First-principles data

| Crystal | Case | Method | Remark | Result |
|---|---|---|---|---|
| clean GaAs(001)-c(4×4)α surface | reaction CCl4(g) → CCl3* + Cl* (dissociative adsorption; CCl3 goes to the As atom and Cl to the Ga atom) at the two atoms of one dimer (bare Ga and bare As), the dimer is the middle one of its block, 1.28 nm² cell | transition-state theory on r2SCAN+rVV10 | this method missed its lab check on barriers | base-10 logarithm of the per-site rate (s⁻¹, per free site) of barrier crossing from the gas at 1 Torr and 400 °C 3.7; base-10 logarithm of the per-site rate (s⁻¹, per free site) of barrier crossing from the gas at 1 Torr and 550 °C 3.5; base-10 logarithm of the per-site rate (s⁻¹, per free site) of barrier crossing from the gas at 1 Torr and 700 °C 3.4; base-10 logarithm of the rate constant (s⁻¹) at 400 °C, with the adsorbed state as the initial state 10.2; base-10 logarithm of the rate constant (s⁻¹) at 550 °C, with the adsorbed state as the initial state 10.7; base-10 logarithm of the rate constant (s⁻¹) at 700 °C, with the adsorbed state as the initial state 11.0 |
| clean monoclinic ZrO₂(-111) surface | etch step Br2(g) → Br (on 1 O) + Br (on 1 Zr) (Br2 breaking its Br-Br bond), 1.33 nm² cell | transition-state theory on RPBE//r2SCAN+rVV10 | not checked against measurements; a lower path may exist | log10 reaction rate (s⁻¹ per free site, from gas, 1 Torr, 600 °C) -1.5 |
| SiO₂ (amorphous, F coverage 4.1 nm⁻²) | etch step (*O)2SiF2 + CF3(g) → (*O)SiF2• + *OCF3 (CF3• breaking the Si-O back bond, from the O side), at a site with one Si that starts bonded to F at 1.56, F at 1.58, O at 1.60 and O at 1.61 Å, whose 1.61 Å bond breaks, 1.45 nm² cell | transition-state theory on RPBE//r2SCAN+rVV10 | r2SCAN+rVV10 missed its lab check on barriers; a lower path may exist; one patch of a glass that a learned potential made; one site of one small amorphous model; semilocal DFT tends to lower or remove radicals' barriers; the surface is metastable, as it has a lower form | log10 reaction rate (s⁻¹ per free site, from gas, 1 Torr, 25 °C) -41.8; log10 reaction rate (s⁻¹ per free site, from gas, 1 Torr, 250 °C) -23.1; log10 reaction rate (s⁻¹ per free site, from gas, 1 Torr, 600 °C) -12.9 |
| GaN(10-10) clean surface | reaction NH2N(CH3)2(g) → NH2* + N(CH3)2* (dissociative adsorption; NH2 goes to the N atom and N(CH3)2 to the Ga atom) at two top atoms that face each other across a trough (bare Ga and bare N), 1.32 nm² cell | transition-state theory on rev-vdW-DF2//r2SCAN+rVV10 | r2SCAN+rVV10 missed its lab check on barriers | base-10 logarithm of the per-site rate (s⁻¹, per free site) of barrier crossing from the gas at 1 Torr and 700 °C -0.2; base-10 logarithm of the per-site rate (s⁻¹, per free site) of barrier crossing from the gas at 1 Torr and 900 °C 0.2; base-10 logarithm of the per-site rate (s⁻¹, per free site) of barrier crossing from the gas at 1 Torr and 1100 °C 0.5; base-10 logarithm of the rate constant (s⁻¹) at 700 °C, with the adsorbed state as the initial state 2.9; base-10 logarithm of the rate constant (s⁻¹) at 900 °C, with the adsorbed state as the initial state 5.0; base-10 logarithm of the rate constant (s⁻¹) at 1100 °C, with the adsorbed state as the initial state 6.4 |